We ran DFT-r2SCAN on tetragonal rhenium silicide Re3Si4 (space group #139) (under 4 GPa pressure) and found that its lowest optical phonon at the zone centre (negative if imaginary) is 70.16 cm⁻¹.

We ran DFT-r2SCAN on Sn3MgSSe3 (space group R3m) and found that its formation energy is -0.6 eV/atom.

We ran DFT-PBEsol on V4Nb (space group R-3m) (remark: doubtful) and found that its Drude plasma energy (along c) is 6.502 eV.

We ran PET-OMat-S (machine-learned potential) on Fe3Mo3Ge2 (space group R32) and found that its volume is 14 Å³/atom.